| Formula | Space group | System | Theory | Remark | Result |
|---|---|---|---|---|---|
| trigonal NbGeC2 | P3m1, trigonal | on the lattice of NbSiC2 | DFT (PBEsol) | - | mean distance to the nearest neighbour 1.974 Å; mean distance from the Ge site to its 4 nearest neighbours 1.954 Å |
| monoclinic InGaAl2Se6 | Cm, monoclinic | -1.2% biaxial strain in the (001) plane | r2SCAN meta-GGA | - | lattice constant a 16.62 Å; lattice constant b 3.758 Å; lattice constant c 10.70 Å; density 4.261 g/cm³; mean distance to the nearest neighbour 2.421 Å; shortest distance from Se to its first shell of neighbours 2.339 Å |
| monoclinic Sc5In2N7 | C2/m, monoclinic | +1.6% biaxial strain in the (010) plane | SevenNet-0 (machine-learned potential) | - | energy relative to the unstrained cell 6.493 meV/atom; mean in-plane stress, positive in tension 5.413 GPa |
| rhombohedral ordered CdS0.2Te0.8 | R3m, rhombohedral | - | DFT (PBEsol) | doubtful: the gap is so narrow that the bands may be inverted | hole mass (harmonic mean over directions) 0.117 m_e |
| tetragonal ordered Cd0.25Hg0.75Br2 | P-42m, tetragonal | -1% biaxial strain in the (001) plane | PET-OMAD-S+D3(BJ) (machine-learned potential) | - | volume 30.3 Å³ per atom |
| monoclinic ZrBr4 | P2/c, monoclinic | +1.5% biaxial strain in the (001) plane | rev-vdW-DF2 | - | computed smallest direct gap 2.762 eV |
| monoclinic PdAg | Pm, monoclinic | - | r2SCAN meta-GGA | - | density of states within about 0.2 eV of the Fermi level 0.469 states/eV per atom |
| tetragonal Ti3VO8 | P-4m2, tetragonal | - | DFT-LDA | - | largest spin moment on one atom 1.015 μB |
| trigonal GeSn5 | P3m1, trigonal | -4.5% uniaxial strain along [0001], other dimensions held | RPBE | - | density of states within about 0.2 eV of the Fermi level 0.091 states/eV per atom; energy relative to the unstrained cell 17.37 meV/atom; uniaxial stress, positive in tension -3.524 GPa |
| trigonal ordered Si0.5Ge0.5 | P3m1, trigonal | +2% uniaxial strain along [0001], other dimensions held | DFT (PBE) | - | computed smallest direct gap 0.606 eV |
| Sc5InN6 | P-3m1 | - | HSE06 hybrid DFT | - | computed smallest direct gap 2.399 eV |
| LaScRu2O6 | R3 | - | MACE-MPA-0 (machine-learned potential) | - | bulk modulus 145 GPa |